Task: estimate the r2SCAN result for an In atom (bonded to 5 O; 3.85 Å from the defect) at interstitial H (charge -1; as H on metal; nearest metals Ga at 1.5 Å, In at 3.0 Å, Ga at 3.2 Å, Ga at 3.4 Å and Ga at 3.5 Å) in amorphous InGaZnO4 of low density (4.75 g/cm³) (remark: not checked against measurements; a learned potential made the glass; usually not the lowest form at this charge; without the cell's charged background, about 0.2 eV higher per unit of positive charge; with the core hole its sign may differ).
Answer: In 1s binding energy shift without final-state effects, relative to the In average in the defect-free film -0.56 eV and In 1s BE shift (initial state only, same atom, defective minus pristine) -0.21 eV